## (110) RuIrO4 surface [#109], slab thickness = 4.5 Å
r²SCAN+rVV10 results
surface energy γ: 2.33 J/m2

## MgAl2O4 [Cmcm]
GW (G0W0 from r²SCAN) results
theoretical largest eigenvalue gap in the neighborhood of the Fermi level: 8.241 eV
theoretical HOMO-LUMO energy gap ΔEHL: 8.241 eV

## InGa4AsSb4 [#8], neutral Cu interstitial defect, 30-atom host supercell
HSE06 hybrid DFT results
remark: doubtful
theoretical largest eigenvalue gap in the neighborhood of the Fermi level: 0.332 eV

## KScTeS [#12]
DFT (PBEsol) results
E_f: -1.47 eV atom⁻¹